Q: What does PBE0-D3(BJ)//ωB97X-D3(BJ) give for the gas-phase ion-pair formation e⁻ + ScCp2Br → ScCpBr⁺ + Cp⁻ + e⁻ (remark: not checked against measurements)?
A: The thermodynamic threshold (T = 0 K) is 8.41 eV.

Q: What does harmonic transition-state theory on rev-vdW-DF2 give for the reaction SiH3N(CH3)2* → N(CH3)2* + SiH3* on Si-terminated CoSi2(111) precovered with 6.3 CH2CHCH2 per nm² (1.12 nm² cell) (remark: this method missed its lab check on clean surfaces' barriers; the barrier may be too high, as the path starts above the reactants' lowest state; the surface itself rearranges; the layer rearranges into a higher form than its reference, and a lower one may exist; the search may have missed a lower arrangement of the layer; the barrier may be too low, as DFT didn't follow the whole path; a lower path may have been missed; may be too fast, as any rise to the separated fragments isn't counted)?
A: The log₁₀ of the reaction probability per gas-surface collision at 300 °C, without blocking by the layer is -66.8.

Q: What does r²SCAN give for a Re(Ga) center in alpha-gallium oxide in R3̄c?
A: The d_min(Re–O), q = +1 is 2.00 angstrom and the displacement of Re from the lattice site in charge state +1 is 0.09 angstrom.

Q: What does r²SCAN give for the (P(Si) + C(Si)) complex in 3C-silicon carbide (3C polytype, charge +1, Cs symmetry, local vibrational mode: the 6th highest of 6, mainly a stretch of C-C, in a phonon gap) (remark: its lab check passed, but had no case like this)?
A: The harmonic wavenumber is 682 cm-1, the ω_harm (¹²C → ¹³C at the defect's C) is 680 cm-1 and the harmonic vibrational frequency with carbon-13 substituted for carbon-12 at a neighboring site 1.69 Å from the defect's carbon atom is 668 cm-1.

Task: estimate the HSE06 (relaxed in HSE06) result for one F atom replacing one O atom in amorphous In-Ga-Zn oxide (In:Ga:Zn atomic ratio 1:1:2) (at an O site originally bonded to Ga at 1.84 Å, Ga at 1.88 Å, Zn at 1.97 Å, Fermi level at the conduction band minimum, against ½F2 and ½O2) (remark: a learned potential made the glass; not checked against measurements; one site in one model; includes a lasting rearrangement of the glass).
Answer: energy of formation for charge state +1 -0.70 eV

Q: What does RPBE//rev-vdW-DF2 give for the reaction Ru(PF3)2* → Ru(PF3)* + PF3* on Ru/Si-terminated CsCl-type RuSi(110) precovered with 6.2 P per nm² (0.97 nm² cell) (remark: the surface itself rearranges; the layer rearranges into a higher form than its reference, and a lower one may exist)?
A: The barrier height from the adsorbed reactant to the transition state is 0.94 eV and the Ea,rev (from separately adsorbed products) is 0.51 eV.

Task: estimate the binary-encounter-Bethe (BEB) theory on G0W0 levels//ωB97X-D3(BJ) result for gaseous SiMe2(nBu) (name: butyldimethylsilicon) (remark: not checked against measurements).
Answer: position of the maximum in the electron ionisation cross-section 68 eV

Q: What does optB86b-vdW give for a bilayer of GaSe-type GaInS2 (S-Ga-In-S from the bottom) on GaSe sliding from AbbA BccB to AbbA CaaC stacking (sites lettered from the bottom, anions in capitals, strained to a common lattice) (remark: not checked against measurements; sensitive to the choice of valence shells)?
A: The interlayer binding energy (in AbbA BccB stacking) is 18.83 meV/Å², the sliding barrier (out of AbbA BccB stacking) is 16.60 meV per unit cell, the sliding barrier per area (out of AbbA BccB stacking) is 1.364 meV/Å², the sliding barrier (out of AbbA CaaC stacking) is 14.90 meV per unit cell and the peak interlayer shear stress (out of AbbA BccB stacking) is 313 MPa.

Task: estimate the HSE06 result for P on O's site in ZrSiO4 in I41/amd (remark: not checked against measurements).
Answer: zero-phonon line energy E_ZPL for capture of a hole by the defect with charge -1 3.91 eV, reorganization energy for hole capture by the q = -1 defect 0.87 eV, average phonon energy for hole capture in charge state -1 73 meV, lower bound on the Huang–Rhys factor S for hole capture in charge state -1 11.9, classical barrier height Eb for nonradiative h⁺ capture at q = -1 2.66 eV and emission peak energy for radiative hole capture in charge state -1 3.04 eV

Q: What does r²SCAN-D4//ωB97X-D3(BJ) give for the gas-phase reaction MoCp2 + B(OH)(OSiH3)2 → MoH(OB(OSiH3)2)Cp2 (second reactant: a molecular model of boron's hydroxyl; surface modeled: silica) (remark: not checked against measurements)?
A: The Δ‡H at 298 K (triplet PES, referenced to separated reactants) is 66.8 kJ/mol.

Q: What does RPBE//rev-vdW-DF2 give for the reaction HMe-amd* → Me-amd* + H* on Al-terminated NiAl(100) (HMe-amd: N,N'-dimethylacetamidine, Me-amd: N,N'-dimethylacetamidinate)?
A: The barrier height from the adsorbed reactant to the transition state is 1.11 eV and the ETS − E(gas-phase reactant) is -0.62 eV.

Q: What does HSE06 on r²SCAN+rVV10 geometries give for rs-Al₀.₇₅Sc₀.₂₅N with 8.33 cation% Mg and 8.33 cation% Si (stress-free, one quasi-random Al28Sc12Si4Mg4N48 cell) (remark: the same calculation in r2SCAN+rVV10 missed its lab check)?
A: The E − Ewz is 201.3 meV per formula unit.

Q: What does HSE06-D3(BJ)//r²SCAN+rVV10 give for the etch step (*N)2(*NH)Si(OH) + H2O(g) + H2O(g) → (*N)2Si(OH)2···*NH2 + H2O(g) (H2O adding across the Si-N back bond (to *NH), with a second H2O as the proton's relay) on a-Si₃N₄ (NH₂ areal density = 4.3 nm⁻², NH areal density = 4.3 nm⁻²) (at the Si that starts bonded to O at 1.64, N at 1.71, N at 1.79 and N at 1.86 Å, 1.16 nm² cell) (remark: not checked against measurements; one patch of a glass that a learned potential made; one site of one small amorphous model; the surface is metastable, as it has a lower form)?
A: The energy of co-adsorption of both molecules prior to reaction (exothermic negative) is -1.32 eV.

Task: estimate the HISS result for an O vacancy near the interface of amorphous La2O3 on amorphous SiO2 (1.8 Å into the amorphous La2O3 from interface 1, at a site bonded to 4 La, Fermi level at the VBM of amorphous La2O3, against O2 molecules) (remark: one site in one model; not checked against measurements).
Answer: formation energy for a defect charge of 0 6.68 eV

Q: What does optB88-vdW//rev-vdW-DF2 give for Al(CH₃CH(CH₂)CH₃)2(EtCp) adsorbed on Al/Ru-terminated RuAl(110) (remark: the same calculation in rev-vdW-DF2 missed its lab check; an adsorbate's ring lies on the surface, and has nearly left its metal; some starts fell apart, so it may be short-lived)?
A: The E_ads (negative if bound) is -3.38 eV and the formation energy referenced to solid Al and gas-phase CH₄ and H₂ is 8.44 eV.

Task: estimate the HSE06 result for the (Ta(Hf) + Ga(Hf)) complex in HfZrO₄ (HZO) in Pc (polar orthorhombic phase, Hf and Zr in alternate (001) planes, charge +1, spin 1/2, about C1 symmetry, nucleus: Hf with 7 O at 2.03 to 2.37 Å, 2.37 Å from the atom with the most spin) (remark: a lower, rearranged state exists).
Answer: Voronoi spin population of the atom -0.009 electrons and Nd↑ − Nd↓ in the atom's PAW sphere -0.008 electrons

Task: estimate the r²SCAN result for an In atom (bonded to 5 O; 3.71 Å from the defect) at an O vacancy holding one H (charge +1; as H on metal; the missing O was bonded to 3 In; nearest metals In at 2.0 Å, In at 2.1 Å, In at 2.3 Å, Zn at 2.8 Å and Ga at 3.3 Å) in a-InGaZnO (In:Ga:Zn = 3:1:1) (remark: such values missed their lab check, which had only other elements; a learned potential made the glass; includes a lasting rearrangement of the glass).
Answer: C_Q(¹¹⁵In) 240 MHz and asymmetry parameter η of the electric field gradient tensor 0.41

Task: estimate the HSE06 result for an O vacancy near the interface of ZrO2/SiO2 on Si(001) (0.1 Å into the amorphous ZrO2 from interface 3, the second interface of SiO2 with ZrO2, at a site bonded to 1 Si + 2 Zr) (remark: one site in one model; shallow levels aren't counted; a lower structure may be missing).
Answer: equilibrium trap charge state with EF at Ev of Si 2 e and stable charge state at the Si CBM 0.00 e

Task: estimate the PBEsol result for the band of the antisymmetric C-H stretch of CH3 bonded to N (2 modes per cell) at the reacting site after the step SiMe3(NMe2) → SiMe3* + NMe2* on bare Cu(100) (1.0 nm² cell) (remark: not checked against measurements; the product may have lower forms).
Answer: per-cell infrared absorption intensity for light polarized normal to the surface 1.4 km/mol

Task: estimate the r²SCAN result for N on O's site next to Ti on Hf's site in HfSiO4 in I41/amd (charge -1).
Answer: O Bader charge (mean of 2 atoms, 3.3 Å from defect centre) -1.48 e, net atomic charge from Bader analysis for one Si atom 3.4 Å from the center of the defect 3.19 e, net atomic charge from Bader analysis for one O atom 3.4 Å from the center of the defect -1.48 e, O Bader charge (mean of 2 atoms, 3.5 Å from defect centre) -1.48 e and net atomic charge from Bader analysis for one Hf atom 4.6 Å from the center of the defect 2.73 e

Task: estimate the PBE0-D3(BJ)/SMD//B3LYP-D4 with 12 explicit outer waters result for the reaction [Ce(SO₄)(H₂O)₇]²⁺ + SO₄²⁻ ⇌ [Ce(SO₄)₂(H₂O)₅] + 2 H₂O in aqueous solution (ligand, in any protonation state: sulfate) (remark: the same calculation in ωB97M-V/SMD missed its lab check; the method's mean absolute error on like measurements is 3.3 log units).
Answer: log10 of the complex formation constant at 25 °C 10.1

Task: estimate the r²SCAN+rVV10 result for an antiparallel bilayer of GaSe-type InS on ZrSe2 with its upper layer shifted 5/12 of the cell's long diagonal from AbC CbbC stacking (sites lettered from the bottom, anions in capitals, strained to a common lattice, AbC AccA is at 1/3) (remark: not checked against measurements).
Answer: energy relative to AbC AccA stacking 10.41 meV per unit cell, interlayer distance between facing atomic planes 3.143 angstrom and dipole potential step (upper vacuum relative to lower vacuum) -7.9 mV

Task: estimate the r²SCAN+rVV10 result for a Ru atom (in a molecule with no bond to the surface; bonded to 10 C) of intact adsorbed RuCp2 on InGaZnO₄ (amorphous, 6.9 surface OH per nm²) (coverage 0.86 per nm²) (remark: one small patch, and a learned potential made the glass; the surface is metastable, as it has a lower form).
Answer: shortest Ru–C bond length 2.17 angstrom, largest bond length d(Ru–C) 2.20 angstrom and Δz above the uppermost heavy atom of the adsorbate-free surface 1.9 angstrom

Q: What does LAK on r²SCAN geometries give for an In atom (bonded to 6 O at 2.07 to 2.33 Å) in non-crystalline In-Ga oxide of metal composition In:Ga = 1:1 (defect-free, quenched sample 7) (remark: such values missed their lab check, which had only other elements; a learned potential made the glass)?
A: The C_Q(¹¹⁵In) is 132 MHz.